First-principles data

When C in an interstitial site at the Σ5 (210)[001] symmetric tilt grain boundary of fcc Cu (GB coverage of one C atom per 0.14 nm², uniaxial strain along the GB normal at 0 K with no lateral strain, 30-site bicrystal supercell, shortest dimension 3.6 Å, 12 Å between GBs, zero strain at the solute-free bicrystal length, positive in tension) is calculated with PBEsol, the normal component of stress at 0% extension is -2.4 GPa, the normal component of stress at 3% extension is 4.4 GPa, the normal component of stress at 6% extension is 9.9 GPa, the normal component of stress at 9% extension is 14.0 GPa, the normal component of stress at 12% extension is 17.0 GPa and the normal component of stress at 15% extension is 19.2 GPa.